formula; system; theory; remark; initial-state ΔBE(O 1s) vs. the O mean in the defect-free film [eV]; change in the atom's initial-state O 1s binding energy on introducing the defect [eV]
amorphous In-Ga mixed oxide with a molar In-to-Ga ratio of 1:5; "O atom (of a hydroxyl; neighbours Ga at 2.10 Å (which has 6 O), In at 2.13 Å (6 O), In at 2.33 Å (5 O); H at 0.980 Å; 0.98 Å from the defect) at interstitial H (charge +1; as a hydroxyl; nearest metals Ga at 2.3 Å, In at 2.4 Å, Ga at 2.5 Å, In at 2.7 Å and Ga at 2.8 Å)"; DFT (r2SCAN); "not checked against measurements; a learned potential made the glass; without the cell's charged background, about 0.2 eV higher per unit of positive charge; with the core hole its sign may differ"; 0.82; 1.73
amorphous Ga2O3; "O atom (bonded to 3 Ga; 3.48 Å from the defect) at an O vacancy (charge +2; the missing O was bonded to 4 Ga; nearest metals Ga at 2.0 Å, Ga at 2.1 Å, Ga at 2.5 Å, Ga at 2.7 Å and Ga at 3.1 Å)"; DFT (r2SCAN); "not checked against measurements; a learned potential made the glass; without the cell's charged background, about 0.2 eV higher per unit of positive charge; with the core hole its sign may differ"; 0.63; 0.54